{"compound": "Ca4Ni2Zn3", "space_group": "C2/m", "method": "DFT-r2SCAN", "Im ε_inter at ħω = 0.5 eV": 73, "Im ε_inter at ħω = 0.75 eV": 55, "Im ε_inter at ħω = 1 eV": 33, "Im ε_inter at ħω = 1.25 eV": 23, "Im ε_inter at ħω = 1.5 eV": 16, "Im ε_inter at ħω = 2 eV": 10}